DFT results

Formula  Space group  System  Theory  Result
BaZnS2  Pnma  -  r2SCAN  E_f -1.69 eV/atom
orthorhombic CsPbBr₃  -  (210) facet  r2SCAN+rVV10  surface formation energy 0.29 J m⁻²